YPd2Si2 [I4/mmm]; r2SCAN; D(E) averaged from about 0.2 eV below to about 0.2 eV above EF 0.454 states/eV per atom; directionally averaged bare plasma frequency 5.544 eV; ħω_p,ab 4.707 eV; bare c-axis plasma frequency ωp,c 6.919 eV; ρ × λ (directional average) 11.33 10⁻¹⁶ Ω m²; resistivity–mean free path product in the basal plane 15.05 10⁻¹⁶ Ω m²